formula & system & functional & remark & Cu 2p3/2 XPS peak position on a Fermi-referenced binding-energy scale calibrated with one measured line [eV] & copper 2p3/2 core-electron binding energy shift (ΔCEBE) from the same level in the substrate [eV] & Cu 2p3/2 BE shift from the substrate line (initial-state part only) [eV] & Cu 2p3/2 XPS shift due to final-state effects, measured from the substrate's own peak [eV] \\
\hline
bare Cu(111) surface & surface Cu atom (bonded to 9 Cu, and to Hf of the adsorbate; 0.1 Å below the adsorbate-free surface's top heavy atom; one of 2 alike) beside intact adsorbed Hf(OMe)4, coverage 1.14 × 10¹⁴ cm⁻² & r²SCAN ΔSCF on r²SCAN+rVV10 geometries & its lab check passed, but had no case like this & 932.70 & -0.11 & -0.22 & 0.11 \\